First-principles data

amorphous Si3N4 with 4.3 NH2 and 4.3 NH per 100 Å² of surface, reaction [C6H4N3]* + MoCl5 → Cl* + [C6H4N3]MoCl4 at a full inhibitor layer of benzotriazole (bound by benzotriazole + NH2* → C6H4N3* + NH3; 3.4 per nm²), less one molecule per cell,, 1.16 nm² cell, gas at 10 Pa by transition-state theory on r2SCAN+rVV10 (remark: not checked against measurements; its edge-sharing tetrahedra may be unusually reactive; one patch of a glass that a learned potential made; the slab has a lower form; with estimated vibrations) → lg(r_net / s⁻¹) per site, competing pathways excluded, T = 250 °C -1.2, lg(r_net / s⁻¹) per site, competing pathways excluded, T = 400 °C -1.4, lg(r_net / s⁻¹) per site, competing pathways excluded, T = 550 °C -1.5
Cu (111), bare, reaction Zr(NMe2)4 → C8H23N4Zr* + H* (by C-H scission; Zr(NMe2)4 = tetrakis(dimethylamido)zirconium) at a full inhibitor layer of acetic acid (bound by AcOH → C2H3O2* + ½ H2; 6.7 per nm²), less one molecule per cell,, 1.48 nm² cell, gas at 10 Pa by transition-state theory on optB88-vdW//r2SCAN+rVV10 (remark: not checked against measurements; an unconfirmed saddle; assumes that the H is carried off; the inhibitors move aside, over an unknown barrier; with estimated vibrations) → lg(r_net / s⁻¹) per site, competing pathways excluded, T = 150 °C 2.8, lg(r_net / s⁻¹) per site, competing pathways excluded, T = 250 °C 1.4, lg(r_net / s⁻¹) per site, competing pathways excluded, T = 350 °C 0.5
ZrO2:(Mg,Nb) in the polar Pca2₁ phase, on 3.12% and 6.25% of cation sites respectively, stress-free, one quasi-random Zr29Nb2MgO64 cell, single domain, axis 1 the long one and 3 along the polarization as counted from fluorite by r2SCAN+rVV10 → e33 (clamped-ion) 0.65 C/m², e33 (internal-strain contribution) -2.36 C/m², clamped-ion elastic modulus C33 424 GPa
the reaction (Cp)* → cyclo[CCHCHCHCH]* + H* on Si-terminated IrSi(011) (axes b < a < c) by r2SCAN+rVV10//rev-vdW-DF2 (remark: not checked against measurements) → reaction energy at infinite separation of the adsorbed species 0.12 eV
interstitial C at the metastable form of the coincidence interface of Si-terminated NiSi2(111) with O-terminated α-quartz SiO2(0001), one solute atom per 0.88 nm², matched at 7:4 surface cells, rotated by 19.1°, SiO2 strained by 2.4% and 2.4% by RPBE (remark: not checked against measurements; an idealized interface, with no sites tried inside the SiO2; the partner has distorted; the clean interface may be only metastable) → segregation energy of the most favorable segregation site, with respect to an interstitial site in bulk NiSi2 (negative for binding) -2.27 eV
the gas-phase dissociative electron attachment e⁻ + SiClBrI2 → SiClBrI⁻ + I by ωB97M-V//ωB97X-D3(BJ) (remark: not checked against measurements) → thermodynamic energy threshold E_thr at 0 K -0.30 eV
wurtzite GaN alloyed with Zn and Hf at 8.33% and 8.33% of the cation sites, respectively, (0001) film at 0% biaxial strain, one quasi-random Ga40Zn4Hf4N48 cell by PBEsol (remark: not checked against measurements) → kt^2 3.5 %
bond scission in CH2CHCHC* yielding CHCHCHC* + H* on hexagonal MoSi2(10-11) terminated by Si atoms by RPBE//rev-vdW-DF2 (remark: the barrier may be too low, as DFT didn't follow the whole path) → activation energy from the adsorbed reactant 0.93 eV
reaction AlCpCl* → Al(Cp)* + Cl* on Al/Ni-terminated NiAl(110) by harmonic transition-state theory on rev-vdW-DF2 (remark: this method missed its lab check on barriers) → log₁₀ of the forward rate constant kf (s⁻¹) at 200 °C 10.8, log₁₀ of the forward rate constant kf (s⁻¹) at 300 °C 11.1, log₁₀ of the forward rate constant kf (s⁻¹) at 400 °C 11.2, base-10 logarithm of the per-site reverse rate constant in s⁻¹ at 300 °C and unit coverages 11.7
amorphous indium gallium zinc oxide with an atomic ratio of In:Ga:Zn = 10:1:1, O atom (bonded to 2 In and 1 Ga at 1.86 to 2.32 Å), defect-free, quenched sample 4 by r2SCAN with semicore states (remark: such values missed their lab check; a learned potential made the glass) → C_Q(¹⁷O) 4.77 MHz
Si(100)-(2×1), with one H on each dimer atom, inhibitor layer of acetylacetone (enol) (bound by Hacac + H* → C5H7O2* + H2), 1.18 nm² cell by HSE06-D3(BJ)//r2SCAN+rVV10 (remark: r2SCAN+rVV10 missed its lab check on layers' densities and losses; this layer may not form) → reaction energy per molecule for raising the grafting density from 0 to 0.8 nm⁻² -0.29 eV, reaction energy per molecule for raising the grafting density from 0.8 to 1.7 nm⁻² -0.22 eV, reaction energy per molecule for raising the grafting density from 1.7 to 2.5 nm⁻² -0.26 eV, reaction energy per molecule for raising the grafting density from 2.5 to 3.4 nm⁻² -0.21 eV, reaction energy per molecule for raising the grafting density from 3.4 to 4.2 nm⁻² 0.71 eV
an extra Ru atom in amorphous TaB2, relaxed from the largest voids, mean over sites by r2SCAN (remark: this method missed its lab check; a learned potential made the glass; single hops understate the barrier to diffusion) → Em of the easiest single hop 1.83 eV, insertion energy at the transition state of the easiest hop, with respect to bulk Ru 2.09 eV
AlN (P63mc), recoiling N atom, wurtzite structure, bonded to 4 Al, 192-atom cell at 0 K, kicked along [-0.79 -0.21 1 -0.34], 40° from pointing at a bonded neighbour, on a line that passes 1.2 Å from the Al atom 1.5 Å ahead by r2SCAN molecular dynamics → maximum excursion d_max of the primary knock-on atom (PKA) following a recoil of 29.7 eV 3.39 Å
the gas-phase reaction CaF2 → CaF + F by a collision-limit estimate on ωB97M-V//PBE0-D3(BJ) (remark: not checked against measurements) → log10 of the upper-bound first-order rate constant (s⁻¹) in the high-pressure limit at 200 °C -49.0, log10 of the upper-bound first-order rate constant (s⁻¹) in the high-pressure limit at 300 °C -37.7, log10 of the upper-bound first-order rate constant (s⁻¹) in the high-pressure limit at 400 °C -29.7
substitutional F on the O site in amorphous In-Ga-O (In:Ga = 2:1), at an O site originally bonded to Ga at 1.92 Å, Ga at 1.93 Å, In at 2.12 Å, In at 2.17 Å by HSE06 (remark: a learned potential made the glass; not checked against measurements; one site in one model) → charge-state transition level (+/-) under the CBM -1.50 eV
B replacing one Ni atom in the topmost atomic layer of the Ni-terminated (100) surface of δ-Ni2Si, axes b < a < c by rev-vdW-DF2 → height of B relative to the top atomic plane of the clean surface -0.57 Å, off-site relaxation distance of boron 0.61 Å, nearest-neighbor B–Ni distance 1.98 Å, nearest-neighbor B–Si distance 2.17 Å, Bader charge on B -0.44 e, Δr_max (host atoms) 0.20 Å